Computed values

1. CaP2Rh2 (#164): r2SCAN unscreened Drude ħω_p 5.30 eV, lowest of the three principal unscreened plasma energies 3.43 eV, lowest volume plasmon energy Ep 18.89 eV, solar absorptance of an opaque sample 45 %, VLT (10 nm film) 30 %, bandwidth of hyperbolic dispersion 0.00 eV
2. Ca2RhIr3Si4 (P-4m2): r2SCAN unscreened Drude ħω_p 4.12 eV, lowest of the three principal unscreened plasma energies 2.20 eV, lowest volume plasmon energy Ep 19.01 eV, localized surface plasmon resonance quality factor −ε1/ε2 at 633 nm 0.41, solar absorptance of an opaque sample 39 %, VLT (10 nm film) 32 %
3. AuNRuSr2 (#123): r2SCAN unscreened Drude ħω_p 4.57 eV, lowest of the three principal unscreened plasma energies 2.44 eV, lowest volume plasmon energy Ep 2.77 eV, extent of the optically clear region above the plasmon energy 0.00 eV, localized surface plasmon resonance quality factor −ε1/ε2 at 633 nm 0.44, solar absorptance of an opaque sample 42 %
4. Ag2Sr3Zn9 (#71): r2SCAN unscreened Drude ħω_p 4.26 eV, lowest of the three principal unscreened plasma energies 3.90 eV, lowest volume plasmon energy Ep 10.68 eV, localized surface plasmon resonance quality factor −ε1/ε2 at 633 nm 1.0, solar absorptance of an opaque sample 29 %, VLT (10 nm film) 29 %
5. Fe2PdRh (#123): r2SCAN unscreened Drude ħω_p 6.11 eV, lowest of the three principal unscreened plasma energies 5.88 eV, solar absorptance of an opaque sample 38 %, VLT (10 nm film) 15 %, bandwidth of hyperbolic dispersion 0.00 eV, average imaginary part of the interband relative permittivity (800–2500 nm) 19
6. Ag8CuZn2 (#12): r2SCAN unscreened Drude ħω_p 8.40 eV, lowest of the three principal unscreened plasma energies 8.14 eV, localized surface plasmon resonance quality factor −ε1/ε2 at 633 nm 7.2, solar absorptance of an opaque sample 12 %, VLT (10 nm film) 53 %, bandwidth of hyperbolic dispersion 0.00 eV
7. Zr6RhTe2 (P-62m): r2SCAN unscreened Drude ħω_p 3.21 eV, lowest of the three principal unscreened plasma energies 1.82 eV, lowest volume plasmon energy Ep 17.61 eV, solar absorptance of an opaque sample 42 %, VLT (10 nm film) 21 %, bandwidth of hyperbolic dispersion 0.06 eV
8. Ga2SnZn2 (#139): r2SCAN unscreened Drude ħω_p 8.50 eV, lowest of the three principal unscreened plasma energies 7.17 eV, lowest volume plasmon energy Ep 13.44 eV, localized surface plasmon resonance quality factor −ε1/ε2 at 633 nm 1.1, solar absorptance of an opaque sample 18 %, VLT (10 nm film) 8 %
9. VPd4Al (P4/mmm): r2SCAN unscreened Drude ħω_p 4.46 eV, localized surface plasmon resonance quality factor −ε1/ε2 at 633 nm 0.53, solar absorptance of an opaque sample 33 %, VLT (10 nm film) 24 %, average imaginary part of the interband relative permittivity (800–2500 nm) 51
10. Ga2InMg (#63): r2SCAN unscreened Drude ħω_p 7.56 eV, lowest of the three principal unscreened plasma energies 5.19 eV, lowest volume plasmon energy Ep 12.48 eV, localized surface plasmon resonance quality factor −ε1/ε2 at 633 nm 0.52, solar absorptance of an opaque sample 23 %, VLT (10 nm film) 9 %
11. AgBPt (#166): r2SCAN unscreened Drude ħω_p 3.60 eV, lowest of the three principal unscreened plasma energies 2.87 eV, threshold photon energy ħω_ib for interband absorption 0.42 eV, solar absorptance of an opaque sample 42 %, VLT (10 nm film) 20 %, bandwidth of hyperbolic dispersion 0.04 eV
12. GeNV3 (#63): r2SCAN unscreened Drude ħω_p 3.51 eV, lowest of the three principal unscreened plasma energies 3.35 eV, lowest volume plasmon energy Ep 20.09 eV, localized surface plasmon resonance quality factor −ε1/ε2 at 633 nm 0.20, solar absorptance of an opaque sample 40 %, VLT (10 nm film) 22 %